First-principles data

Ti-Co-Ni-Zn compound TiCoNiZn [F$\bar{4}$3m], Pt$_{\mathrm{Co}}$ defect, 1 in 8
functional: DFT-LDA
N(E) within ~0.4 eV of E$_F$: 0.769 states/eV per atom

Ag-Cu-Ni-Sn compound AgCuNiSn [Ama2]
functional: r2SCAN+SOC
N(E) within ~0.4 eV of E$_F$: 0.413 states/eV per atom

Ta-Nb-Ru compound TaNbRu$_6$ [I4/mmm]
functional: DFT (PBEsol)
remark: doubtful: it relaxed to a cell whose proportions differ from the given one's by over 8%
N(E) within ~0.4 eV of E$_F$: 1.108 states/eV per atom

Cr-Ir compound CrIr$_3$ [Pm$\bar{3}$m]
functional: DFT (PBEsol)
N(E) within ~0.4 eV of E$_F$: 0.757 states/eV per atom
spin polarization near the Fermi level: 36.41 %
shear modulus (VRH average): 240.2 GPa
Hill-averaged Young's modulus: 585.9 GPa
elastic constant C$_{11}$: 591.9 GPa
elastic constant C$_{12}$: 226.1 GPa

Mn-Fe-Co-Pd compound MnFe$_2$Co$_4$Pd$_2$ [P3m1], Ni$_{\mathrm{Pd}}$ defect (site 2 of 2), 25% Ni
functional: PBEsol+SOC
N(E) within ~0.4 eV of E$_F$: 1.198 states/eV per atom
net spin magnetization integrated over the cell: 32.19 μ_B
largest atomic spin magnetic moment: 2.974 μ_B
magnitude of the largest atomic orbital magnetic moment: 0.102 μ_B

Sr-Au-Sn compound Sr$_3$Au$_2$Sn$_2$ [C2/m], neutral Vac$_{\mathrm{Sn}}$ defect, 28-atom cell
functional: HISS
N(E) within ~0.4 eV of E$_F$: 0.388 states/eV per atom

molybdenum iridium silicide MoIrSi [Pnma]
functional: HSE12s
N(E) within ~0.4 eV of E$_F$: 0.551 states/eV per atom

Au-Cu compound AuCu$_3$ [Pmmm], Pd$_{\mathrm{Au}}$ defect, 1 in 8
functional: r2SCAN+SOC
N(E) within ~0.4 eV of E$_F$: 0.282 states/eV per atom

platinum cobalt germanide PtCoGe [P3m1], neutral Ge$_{\mathrm{Pt}}$ defect (14-fold site), 36-atom cell
functional: DFT (PBEsol)
remark: doubtful
N(E) within ~0.4 eV of E$_F$: 0.729 states/eV per atom

nickel(II) telluride [R3m], S$_{\mathrm{Te}}$ defect, 1 in 15
functional: mBEEF
N(E) within ~0.4 eV of E$_F$: 0.523 states/eV per atom

tungsten [Pm$\bar{3}$n], La$_{\mathrm{W}}$ defect (14-fold site), 1 in 32
functional: optB88-vdW
N(E) within ~0.4 eV of E$_F$: 0.554 states/eV per atom

niobium boride Nb$_3$B$_2$ [P4/mbm], Ti$_{\mathrm{Nb}}$ defect (6-fold site), 1 in 18
functional: HSE06 hybrid DFT
N(E) within ~0.4 eV of E$_F$: 0.266 states/eV per atom